Calculated properties

* amorphous InGaZnO4 of low density (5.53 g/cm³), O atom (bonded to 3 Ga and 1 Zn; 2.51 Å from the defect) at an O vacancy holding one H (charge -1; as H on metal; the missing O was bonded to 1 In, 1 Ga and 2 Zn; nearest metals Zn at 1.9 Å, Ga at 1.9 Å, In at 2.3 Å, Zn at 2.4 Å and Ga at 3.5 Å): DFT (r2SCAN) (remark: such values missed their lab check; a learned potential made the glass; it may ionize in a larger cell; metals trap two of the electrons, and in HSE06 such forms are almost never as stable as charge +1) quadrupole coupling C_Q of ¹⁷O 4.83 MHz, field-gradient asymmetry η 0.35